First-principles data

compound & space group & system & method & result \\
\hline
trigonal SrMgAg$_{2}$In$_{2}$ & P$\bar{3}$m1, #164 & biaxial ε$_{∥}$ = +0.5%, (0001) plane & HSE12s & mean density of states in a window of roughly ±0.2 eV centred on E$_{F}$ 0.389 states/eV per atom; strain energy E$_{s}$ 0.516 meV/atom; direction-averaged in-plane stress σ$_{ip}$ (positive for tension) 0.616 GPa \\
hexagonal Na$_{2}$Hg$_{2}$GeSn & P$\bar{6}$m2, #187 & - & hybrid DFT (HSE06) & mean density of states in a window of roughly ±0.2 eV centred on E$_{F}$ 0.245 states/eV per atom \\
trigonal Hf$_{2}$NbSe$_{3}$Te$_{3}$ & P3m1, #156 & biaxial ε$_{∥}$ = -2%, (0001) plane & MS-PBEl & mean density of states in a window of roughly ±0.2 eV centred on E$_{F}$ 0.438 states/eV per atom \\
tetragonal LiZrPdIn & P4/nmm, #129 & same cell size and shape as LiZrNiIn & DFT-PBEsol & mean density of states in a window of roughly ±0.2 eV centred on E$_{F}$ 0.514 states/eV per atom \\
MgZnPt6 & Fm-3m & -2.4% biaxial strain in the (111) plane & DFT-PBEsol & mean density of states in a window of roughly ±0.2 eV centred on E$_{F}$ 0.831 states/eV per atom; strain energy E$_{s}$ 25.32 meV/atom; direction-averaged in-plane stress σ$_{ip}$ (positive for tension) -12.21 GPa \\
tetragonal Ti$_{3}$PtAu$_{2}$ & P4/mmm, #123 & - & hybrid DFT (HSE06) & mean density of states in a window of roughly ±0.2 eV centred on E$_{F}$ 0.637 states/eV per atom; spin polarisation near the Fermi level 15.37 %; largest on-site spin moment 1.254 μ_B \\
Ta6TiRu & I4/mmm & - & WC & mean density of states in a window of roughly ±0.2 eV centred on E$_{F}$ 1.040 states/eV per atom \\
orthorhombic U$_{2}$TlSe$_{6}$ & Immm, #71 & under biaxial strain of +3.6% in the (001) plane, other dimensions fixed & DFT-PBEsol & mean density of states in a window of roughly ±0.2 eV centred on E$_{F}$ 1.630 states/eV per atom; spin polarisation near the Fermi level 92.47 %; largest on-site spin moment 1.738 μ_B; strain energy E$_{s}$ 28.33 meV/atom; direction-averaged in-plane stress σ$_{ip}$ (positive for tension) 4.430 GPa \\
orthorhombic MoRu$_{2}$B$_{4}$ & Immm, #71 & - & DFT-PBEsol & mean density of states in a window of roughly ±0.2 eV centred on E$_{F}$ 0.471 states/eV per atom \\
orthorhombic Ti$_{4}$Ni$_{2}$Si$_{3}$Ge & Amm2, #38 & same cell size and shape as Ti$_{4}$Pd$_{2}$Si$_{3}$Ge & N12 & mean density of states in a window of roughly ±0.2 eV centred on E$_{F}$ 0.597 states/eV per atom \\
monoclinic LuV$_{2}$O$_{6}$ & C2/m, #12 & - & DFT-PBEsol & mean density of states in a window of roughly ±0.2 eV centred on E$_{F}$ 0.488 states/eV per atom; spin polarisation near the Fermi level 99.94 %; largest on-site spin moment 0.496 μ_B \\
tetragonal CoPt$_{4}$ & I4/mmm, #139 & - & r2SCAN+SOC & mean density of states in a window of roughly ±0.2 eV centred on E$_{F}$ 1.048 states/eV per atom; largest on-site spin moment 2.166 μ_B; highest atom-resolved orbital moment m$_{L}$ in absolute value 0.069 μ_B \\
monoclinic In$_{4}$AlN$_{3}$As$_{2}$ & Cm, #8 & +1% [010] uniaxial strain & DFT (LDA) & mean density of states in a window of roughly ±0.2 eV centred on E$_{F}$ 0.075 states/eV per atom \\
tetragonal CaCu$_{2}$As$_{2}$ & P4/nmm, #129 & - & r2SCAN+rVV10 & mean density of states in a window of roughly ±0.2 eV centred on E$_{F}$ 0.278 states/eV per atom \\
rhombohedral W$_{4}$C$_{3}$ & R$\bar{3}$m, #166 & same cell size and shape as V$_{4}$C$_{3}$ & r2SCAN+SOC & mean density of states in a window of roughly ±0.2 eV centred on E$_{F}$ 0.393 states/eV per atom \\
TaMnIrNi & Pmmm & - & PBEsol+SOC & mean density of states in a window of roughly ±0.2 eV centred on E$_{F}$ 0.861 states/eV per atom; largest on-site spin moment 1.938 μ_B; highest atom-resolved orbital moment m$_{L}$ in absolute value 0.016 μ_B \\